First-principles data

fluorinated anatase TiO2(101), with 5.2 terminal F and 5.2 bridging F per nm², after adsorbing 1.7 HF per nm², 1.16 nm² cell | rev-vdW-DF2//r²SCAN+rVV10 (remark: a rebuilt layer, which a real surface needn't reach) | ΔE_vac vs. the unmodified surface (referenced to the potential deep in the slab) -0.80 eV